HSEsol run on SnPbSeTe (11-20) surface [R3m], thickness t = 6.6 Å finished: calculated electronic band gap = 0.65 eV